{"compound": "Fe-Pt-Ni compound Fe2Pt2Ni3", "space_group": "C2/m", "system": "(100)-oriented surface, t_film = 4.1 Å", "method": "DFT (r2SCAN)", "net magnetization [Bohr magnetons per atom]": 1.38}
{"compound": "zirconium sulfide ZrS", "space_group": "P4/nmm", "system": "titanium at the zirconium position (TiZr), 1-in-16 replacement", "method": "OFR2", "N(E) within ~0.4 eV of EF [states/eV per atom]": 0.618}